First-principles data

Within r²SCAN+U, AlW3Mo2O12 in Cmmm is found to have a net magnetization μ₀M with unconstrained spin directions of 0.00 T and a net magnetisation per magnetic atom with non-collinear spins allowed of 0.00 μB.

V2MnH6 in I4/mmm was studied in DFT (r2SCAN), where its B0 equals 109 GPa.